{"formula": "free-standing (101) slab of tetragonal (P42/nmc) HfO₂ with 6 cation layers", "case": "indexed on a 3.6 × 3.6 × 5.2 Å cell, bare, doped with 2 Nd for Hf and 1 O vacancy per 45 Å² cell, dopants in the second cation layer", "xc": "r2SCAN+rVV10", "remark": "not checked against measurements; the doped film is only metastable", "ECN_av(Nd)": 7.7, "average Nd–ligand distance in the first coordination shell [Å]": 2.391, "average Bader charge of Nd [e]": 2.17, "distance between the two closest Nd atoms [Å]": 3.57, "minimum distance between Nd and the oxygen vacancy [Å]": 4.00, "average bond vector change in regions remote from the dopants [Å]": 0.05}